Simulation summary

* Al₂TeSe₂ [Cc]: DFT-r2SCAN density 4.09 g cm⁻³, signed distance to the hull of all other phases (positive above) 54 meV per atom, crystal binding energy relative to isolated atoms 3.73 eV/atom
* GdMoO₄Cl [C2/m], neutral molybdenum vacancy (V(Mo)), Mo-rich chemical potentials: DFT-r2SCAN ΔE_f 11.65 eV
* La₃Pd₄Zn₄ [Immm], neutral lanthanum vacancy (V(La)), La-rich chemical potentials: DFT-r2SCAN ΔE_f 2.92 eV
* IrSi₂ [Fm-3m]: DFT-r2SCAN elongation ratio of the Wulff shape 1, Wulff shape flatness 1, percentage area of the main crystallographic form in the equilibrium habit 98 %, surface energy weighted by Wulff facet area fractions 1.13 J m-2, formation energy of a 5-nanometer particle -0.382 eV/atom, Wadell sphericity of the Wulff polyhedron 0.85
* Hg4CdS5 [P3m1]: r²SCAN+rVV10 volume 25.5 Å3/atom
* MgVO₃ [Cmcm], (111)-oriented surface: r²SCAN+U adsorption energy of H₂O at a cation site -0.84 eV, adsorption energy of CO at a cation site -0.35 eV, cation-site adsorption energy of CO relative to that of H₂O 0.50 eV
* Nb₂N₃ [Pnma], (100)-oriented surface: DFT-r2SCAN work function 5.41 eV
* Li₂Pd₂H [P4/mmm], face: (0 0 1): a learned potential, on slabs that it relaxed and DFT didn't Wulff-averaged surface energy from slabs optimized by a machine learning interatomic potential without DFT relaxation 1.16 J m-2, Wulff area fraction of the main facet family from slabs relaxed with a machine-learning potential but not with DFT 51 %, flatness of the Wulff construction from slabs optimized with a machine-learned interatomic potential and not with DFT 1.07, elongation of the Wulff construction from slabs optimized with a machine learning interatomic potential but not with DFT 1, equilibrium morphology sphericity (slabs optimised by ML potential, not by DFT) 0.95, Wulff area fraction of {001} from slabs relaxed with a machine-learned potential and not with DFT 8.3 %
* Ag₁₆Mg₇CdGe₈O₃₂ [I-4], (112)-oriented surface: DFT-r2SCAN surface energy per unit area 0.89 J m-2
* In₄AsP₃ [Amm2], (100)-oriented surface: r²SCAN+rVV10 surface energy per unit area 0.80 J m-2
* Sr₂ZnN₂ [I4/mmm]: the study of doping limits (r²SCAN, against HSE06's band edges) n-type doping limit below the conduction band minimum -0.96 eV, p-type pinning level E_pin − E_VBM 0.69 eV, larger of the n-type and p-type doping limits 0.69 eV
* Gd₃InO₆ [Ia-3], ion: H, by: interstitial, directions: 3: a learned potential (on structures that it relaxed and DFT didn't) 3D migration barrier of interstitial H (machine-learning potential) 0.921 eV
* TiReB [Cmcm]: DFT-r2SCAN (remark: +0.97 eV and +2.54 eV on other faces) E_ads(H) − E_ads(N) (r2SCAN) 1.052 eV
* UNiSb₂ [P4/nmm], interstitial hydrogen (Hᵢ): DFT-r2SCAN binding energy of a single interstitial H atom -0.46 eV, relaxation volume Ω_rel of an interstitial hydrogen atom 7.4 Å^3, change in total cell magnetisation on addition of one hydrogen atom 0.21 μB
* Zn15PtO16 [Cm]: DFT-r2SCAN heat of formation -1.47 eV/atom
* FePd₅ [Cmmm], (131)-oriented surface, slab: large: RPBE RPBE ΔE_ads(*H) -0.35 eV, RPBE ΔE_ads(*S) -1.26 eV, DFT-RPBE ΔΔE_ads(H − S) 0.91 eV
* Sc₂Au₂Sn [P4/mbm], (221)-oriented surface: r²SCAN+rVV10 surface energy per unit area 1.46 J m-2
* Ti3SiC [Pm-3m]: DFT-r2SCAN density 4.38 g cm⁻³, crystal binding energy relative to isolated atoms 5.90 eV/atom, DOS at E_F 0.868 per eV per atom
* Sc₂TiPt₃ [Immm]: DFT-r2SCAN heat of formation -1.23 eV/atom
* Ba8ScCr7F40 [P1]: r²SCAN+U bulk modulus B_0 48 GPa
* NaLaSn [P6₃/mmc]: DFT-r2SCAN theoretical bandgap energy 0.00 eV
* hexagonal ReB₂, (20-21)-oriented surface: DFT-r2SCAN surface energy per unit area 3.71 J m-2
* Ba₃ScBi₃ [Cmce], iron substitutional on scandium (Fe(Sc)): the study of a defect (r²SCAN+rVV10, against HSE06's band edges) defect formation energy (DFE) with E_F at the center of the band gap, under defect-favoring growth conditions 1.41 eV
* Ti₃N₂ [R-3c], (01-15)-oriented surface: r²SCAN+rVV10 surface energy per unit area 2.89 J m-2
* Y₅ZrN₆ [C2/m], interstitial phosphorus (Pᵢ): DFT-r2SCAN change in total cell magnetisation on addition of one phosphorus atom 0.00 μB
* TmCuPb [P63mc], (10-12) surface: DFT-r2SCAN surface energy per unit area 1.15 J m-2
* CsSbTeO₆ [P312]: DFT-HSE06 volume 18.2 Å3/atom
* hexagonal YGaO₃ [P6₃cm]: derived from a search for surface states (r²SCAN) surface-to-bulk band gap ratio (semilocal DFT) 90 %
* Li₂CdSiSe₄ [I-4]: G0W0 from r²SCAN theoretical electronic energy gap E_g in the G0W0 approximation 4.11 eV
* Ba₂TaS₄ [I4/mmm]: r²SCAN+rVV10 shear elastic modulus 36 GPa, Young's modulus 92 GPa
* CuGa₅Se₈ [P-42m]: DD-r²SCANH with spin-orbit coupling theoretical bandgap energy 1.64 eV
* ScAl₂B₆ [P6/mmm]: r²SCAN+rVV10 theoretical bandgap energy 0.00 eV